With HSE06 on r²SCAN geometries, we obtain for an O atom (neighbours Zn at 1.87 Å (which has 4 O), In at 2.04 Å (5 O), In at 2.10 Å (4 O); 2.84 Å from the defect) at interstitial H (charge -1; as H on metal; nearest metals In at 1.7 Å, Ga at 2.8 Å, Ga at 3.5 Å and Zn at 3.7 Å) in low-density a-InGaZnO4 (ρ = 4.75 g/cm³) (remark: such values missed their lab check; a learned potential made the glass; usually not the lowest form at this charge) a nuclear quadrupole coupling constant C_Q of ¹⁷O of 4.68 MHz and a quadrupolar asymmetry of 0.27.